At the r²SCAN level, GdIr4Sn [F-43m, No. 216] shows a density ρ of 16.36 g/cm3, a formation energy with respect to competing phases of 167 meV per atom, a cohesive energy of the solid of 6.29 eV/atom and a DOS(EF) of 1.17 per eV per atom.